Computed values

| compound | symmetry | system | theory | remark | result |
|---|---|---|---|---|---|
| 4H-SiC | P63mc | C-site F, 4H polytype, off-center F on the hexagonal C site, charge state +1, free-carrier scattering neglected, directionally averaged | HSE06 (partly with r²SCAN force constants) + T-matrix and Boltzmann transport | the same calculation in r2SCAN missed its lab check on dopants that give free carriers; the defect's scattering is probably a little low; rough, as it's largely extrapolated to long waves; from a small supercell, whose images affect the defect strongly | lattice part of the thermal conductivity at 300 K with 1 × 10²¹ defects per cm³ 65.1 W m⁻¹ K⁻¹ |
| gas-phase dissociative ionization e⁻ + SnCl4(PMe3) → SnCl4⁺ + PMe3 + 2 e⁻ | - | - | ωB97M-V//ωB97X-D3(BJ) | not checked against measurements | 0 K thermochemical limit for the reaction 12.13 eV |
| IrIn2 | Fddd | relaxed using the r2SCAN functional, a the shortest axis and c the longest | r²SCAN + spin-orbit coupling | - | specific Sharvin conductance, (001) plane 0.413 ×10¹⁵ S/m²; specific Sharvin conductance, (100) plane 0.540 ×10¹⁵ S/m²; specific Sharvin conductance, (010) plane 0.455 ×10¹⁵ S/m²; specific Sharvin conductance, (110) plane 0.508 ×10¹⁵ S/m²; specific Sharvin conductance, (101) plane 0.532 ×10¹⁵ S/m²; specific Sharvin conductance, (011) plane 0.454 ×10¹⁵ S/m² |
| selenium atom replacing gallium in a free-standing GaSe monolayer | - | - | rev-vdW-DF2 | such values missed their lab check | (-1/-2) level relative to the valence band maximum 2.43 eV; (-1/-2) level's depth below the conduction band minimum -0.57 eV; (-1/-2) charge transition level relative to the vacuum level -3.58 eV |